Calculated properties

[PBE0-D3(BJ)] gas-phase reaction PCl2(OEt) → PCl2 + OEt: P-O distance to the leaving ligand in the reactant = 1.588 Å, total Wiberg-Mayer bond order to the leaving ligand = 0.93, relaxed force constant of the bond that breaks = 493 N/m, Bader charge on the leaving ligand in the reactant = -0.73 e, electronic dissociation energy to unrelaxed fragments = 377 kJ/mol
[PBE0-D3(BJ)] the gas-phase reaction PH2(OtBu) → PH2 + OtBu: P-O distance to the leaving ligand in the reactant = 1.629 Å, total Wiberg-Mayer bond order to the leaving ligand = 0.88, relaxed force constant of the bond that breaks = 439 N/m, Bader charge on the leaving ligand in the reactant = -0.76 e, electronic dissociation energy to unrelaxed fragments = 337 kJ/mol
[PBE0-D3(BJ)] gas-phase reaction P(OtBu)3 → P(OtBu)2 + OtBu: P-O distance to the leaving ligand in the reactant = 1.640 Å, total Wiberg-Mayer bond order to the leaving ligand = 0.80, relaxed force constant of the bond that breaks = 379 N/m, Bader charge on the leaving ligand in the reactant = -0.77 e, electronic dissociation energy to unrelaxed fragments = 383 kJ/mol
[PBE0-D3(BJ)] gas-phase reaction PMe2(OtBu) → PMe2 + OtBu: P-O distance to the leaving ligand in the reactant = 1.654 Å, total Wiberg-Mayer bond order to the leaving ligand = 0.82, relaxed force constant of the bond that breaks = 391 N/m, Bader charge on the leaving ligand in the reactant = -0.76 e, electronic dissociation energy to unrelaxed fragments = 357 kJ/mol
[PBE0-D3(BJ)] the gas-phase reaction PH2(OMe) → PH2 + OMe: P-O distance to the leaving ligand in the reactant = 1.635 Å, total Wiberg-Mayer bond order to the leaving ligand = 0.86, relaxed force constant of the bond that breaks = 438 N/m, Bader charge on the leaving ligand in the reactant = -0.76 e, electronic dissociation energy to unrelaxed fragments = 338 kJ/mol